[r2SCAN] low-density amorphous InGaZnO4 (4.75 g/cm³), Zn atom (bonded to 3 O; 3.61 Å from the defect) at an O vacancy holding one H (charge +1; as H on metal; the missing O was bonded to 2 In and 1 Ga; nearest metals Ga at 1.9 Å, In at 2.4 Å, In at 2.9 Å, Zn at 3.3 Å and Zn at 4.0 Å) (remark: such values missed their lab check; a learned potential made the glass): zinc-67 quadrupolar coupling C_Q = 48.2 MHz, EFG asymmetry parameter η = 0.10
[LAK on r2SCAN geometries] a-In-Zn-O (cation ratio In:Zn = 1:3), Zn atom (bonded to 4 O; 2.91 Å from the defect) at interstitial H (charge -1; as a hydroxyl; nearest metals Zn at 2.3 Å, Zn at 2.4 Å, Zn at 2.5 Å, Zn at 2.7 Å and Zn at 2.9 Å) (remark: such values missed their lab check; a learned potential made the glass; it may ionize in a larger cell; metals trap two of the electrons, and in HSE06 such forms are almost never as stable as charge +1; includes a lasting rearrangement of the glass): zinc-67 quadrupolar coupling C_Q = 27.7 MHz
[r2SCAN with semicore states] amorphous In-Ga-Zn oxide (In:Ga:Zn = 2:1:2), Zn atom (bonded to 4 O at 1.92 to 2.07 Å), defect-free, quenched sample 1 (remark: such values missed their lab check; a learned potential made the glass): zinc-67 quadrupolar coupling C_Q = -23.2 MHz
[r2SCAN] amorphous In-Ga-Zn oxide (In:Ga:Zn = 1:1:4), Zn atom (bonded to 4 O at 1.95 to 2.07 Å), defect-free, quenched sample 4 (remark: such values missed their lab check; a learned potential made the glass; the sign means little, as η is near 1): zinc-67 quadrupolar coupling C_Q = -15.6 MHz, EFG asymmetry parameter η = 0.96
[r2SCAN with semicore states] amorphous indium gallium zinc oxide with an atomic ratio of In:Ga:Zn = 2:1:1, Zn atom (bonded to 4 O at 1.91 to 2.03 Å), pristine, quenched model 2 (remark: such values missed their lab check; a learned potential made the glass): zinc-67 quadrupolar coupling C_Q = 25.1 MHz
[LAK on r2SCAN geometries] amorphous indium gallium zinc oxide with an atomic ratio of In:Ga:Zn = 1:3:2, Zn atom (bonded to 4 O; 2.44 Å from the defect) at interstitial H (charge +1; as a hydroxyl; nearest metals Ga at 2.3 Å, Zn at 2.4 Å, Ga at 3.3 Å, Zn at 3.3 Å and Zn at 3.4 Å) (remark: such values missed their lab check; a learned potential made the glass): zinc-67 quadrupolar coupling C_Q = 27.2 MHz
[LAK on r2SCAN geometries] amorphous indium gallium zinc oxide with an atomic ratio of In:Ga:Zn = 5:1:6, Zn atom (bonded to 4 O; 2.46 Å from the defect) at interstitial H (charge -1; as a hydroxyl; nearest metals Zn at 2.1 Å, In at 2.4 Å, Zn at 2.5 Å, Zn at 2.6 Å and Zn at 2.9 Å) (remark: such values missed their lab check; a learned potential made the glass; the structure isn't a minimum in HSE06; it may ionize in a larger cell; metals trap two of the electrons, and in HSE06 such forms are almost never as stable as charge +1; includes a lasting rearrangement of the glass): zinc-67 quadrupolar coupling C_Q = 15.6 MHz
[r2SCAN with semicore states] amorphous indium gallium zinc oxide with an atomic ratio of In:Ga:Zn = 2:2:1, Zn atom (bonded to 4 O at 1.94 to 2.10 Å), pristine, quenched model 1 (remark: such values missed their lab check; a learned potential made the glass; the sign means little, as η is near 1): zinc-67 quadrupolar coupling C_Q = -12.6 MHz
[LAK on r2SCAN geometries] amorphous In-Ga-Zn oxide (In:Ga:Zn = 2:3:1), Zn atom (bonded to 4 O; 2.24 Å from the defect) at an O vacancy holding one H (charge +1; as H on metal; the missing O was bonded to 1 In, 2 Ga and 1 Zn; nearest metals Ga at 2.0 Å, Ga at 2.2 Å, Zn at 2.2 Å, In at 2.6 Å and Ga at 2.9 Å) (remark: such values missed their lab check; a learned potential made the glass; includes a lasting rearrangement of the glass): zinc-67 quadrupolar coupling C_Q = -29.0 MHz
[r2SCAN] amorphous indium gallium zinc oxide with an atomic ratio of In:Ga:Zn = 1:1:2, Zn atom (bonded to 4 O; 2.57 Å from the defect) at interstitial H (charge +1; as a hydroxyl; nearest metals Zn at 2.5 Å, Zn at 2.6 Å, Zn at 2.6 Å, Zn at 2.9 Å and Zn at 3.0 Å) (remark: such values missed their lab check; a learned potential made the glass; includes a lasting rearrangement of the glass): zinc-67 quadrupolar coupling C_Q = 24.0 MHz, EFG asymmetry parameter η = 0.45
[HSE06 on r2SCAN geometries] amorphous indium gallium zinc oxide with an atomic ratio of In:Ga:Zn = 4:2:3, Zn atom (bonded to 5 O at 1.90 to 2.37 Å), pristine, quenched model 6 (remark: such values missed their lab check; a learned potential made the glass): zinc-67 quadrupolar coupling C_Q = -26.6 MHz
[LAK on r2SCAN geometries] a-In-Zn-O (cation ratio In:Zn = 1:5), Zn atom (bonded to 4 O at 2.01 to 2.04 Å), pristine, quenched model 1 (remark: such values missed their lab check; a learned potential made the glass): zinc-67 quadrupolar coupling C_Q = -15.1 MHz
[r2SCAN] amorphous indium gallium zinc oxide with an atomic ratio of In:Ga:Zn = 1:2:1, Zn atom (bonded to 5 O at 1.88 to 2.32 Å), pristine, quenched model 2 (remark: such values missed their lab check; a learned potential made the glass): zinc-67 quadrupolar coupling C_Q = -23.3 MHz, EFG asymmetry parameter η = 0.30
[r2SCAN] amorphous indium gallium zinc oxide with an atomic ratio of In:Ga:Zn = 3:1:2, Zn atom (bonded to 5 O; 3.74 Å from the defect) at an O vacancy holding one H (charge +1; as H on metal; the missing O was bonded to 2 In, 1 Ga and 1 Zn; nearest metals In at 2.0 Å, In at 2.2 Å, Ga at 2.3 Å, Zn at 2.9 Å and Ga at 3.3 Å) (remark: such values missed their lab check; a learned potential made the glass): zinc-67 quadrupolar coupling C_Q = 13.7 MHz, EFG asymmetry parameter η = 0.54
[r2SCAN] a-In-Zn-O (cation ratio In:Zn = 1:2), Zn atom (bonded to 4 O at 1.91 to 1.98 Å), pristine, quenched model 1 (remark: such values missed their lab check; a learned potential made the glass): zinc-67 quadrupolar coupling C_Q = 13.3 MHz, EFG asymmetry parameter η = 0.30
[r2SCAN] amorphous indium gallium zinc oxide with an atomic ratio of In:Ga:Zn = 1:3:6, Zn atom (neighbours O at 2.01, 2.04, 2.05 and 2.33 Å; H at 1.64 Å; nearest metal Zn at 2.67 Å; 1.64 Å from the defect) at interstitial H (charge -1; as H on metal; nearest metals Zn at 1.6 Å, Zn at 1.7 Å, Zn at 2.7 Å, Zn at 3.0 Å and Zn at 3.0 Å) (remark: such values missed their lab check; a learned potential made the glass; usually not the lowest form at this charge; the sign means little, as η is near 1): zinc-67 quadrupolar coupling C_Q = -19.6 MHz, EFG asymmetry parameter η = 0.93
[LAK on r2SCAN geometries] amorphous Ga-Zn oxide (Ga:Zn = 1:1), Zn atom (bonded to 4 O; 3.65 Å from the defect) at interstitial H (charge -1; as H on metal; nearest metals Ga at 1.6 Å, Zn at 2.4 Å, Ga at 3.0 Å, Ga at 3.2 Å and Zn at 3.3 Å) (remark: such values missed their lab check; a learned potential made the glass; usually not the lowest form at this charge): zinc-67 quadrupolar coupling C_Q = 21.2 MHz
[r2SCAN with semicore states] amorphous indium gallium zinc oxide with an atomic ratio of In:Ga:Zn = 2:1:3, Zn atom (bonded to 4 O at 1.92 to 2.14 Å), pristine, quenched model 1 (remark: such values missed their lab check; a learned potential made the glass): zinc-67 quadrupolar coupling C_Q = 24.6 MHz